A substitutional Pb impurity at the Ga site in beta-gallia (charge state +1, on the octahedral gallium site) was studied in r2SCAN, where its distance from Pb to O (the 3 nearest O) equals 2.11 Å, its stretching force constant between Pb and O (the 3 nearest O) equals 10.4 eV/Å², its distance from Pb to O (the 4th nearest O) equals 2.17 Å, its stretching force constant between Pb and O (the 4th nearest O) equals 7.3 eV/Å², its distance from Pb to O (the 5th to 6th nearest O) equals 2.21 Å and its stretching force constant between Pb and O (the 5th to 6th nearest O) equals 5.7 eV/Å².